clean (0001) surface of ruthenium, aniline adsorbed, 1.01 nm² periodic slab model
functional: RPBE//r2SCAN+rVV10
remark: not checked against measurements
E_ads of the molecule (negative = bound): -0.88 eV

a-Al2O3 with a surface OH coverage of 7.2 per nm², trichloro(propyl)silane adsorbed, 1.11 nm² periodic slab model
functional: r2SCAN+rVV10
remark: not checked against measurements; includes a surface proton's move; one patch of a glass that a learned potential made; the slab has a lower form
E_ads of the molecule (negative = bound): -0.95 eV

clean (110) surface of tungsten, HfCl4 adsorbed on a full inhibitor layer of butanethiol (bound by BuSH → C4H9* + S* + ½ H2; 2.7 per nm²), less one molecule per cell,, 1.48 nm² periodic slab model
functional: r2SCAN+rVV10
remark: not checked against measurements
E_ads of the molecule (negative = bound): -2.16 eV

amorphous Si3N4 with 4.3 NH2 and 4.3 NH per nm², (cyclopentadienyl)tris(dimethylamido)hafnium adsorbed on a full inhibitor layer of butyltrihydroxysilane (bound by Si(nBu)(OH)3 + NH2* → SiC4H11O3* + NH3; 3.4 per nm²), 1.16 nm² cell
functional: ωB97M-V//r2SCAN+rVV10
remark: not checked against measurements; one patch of a glass that a learned potential made; the slab has a lower form
E_ads of the molecule (negative = bound): -0.90 eV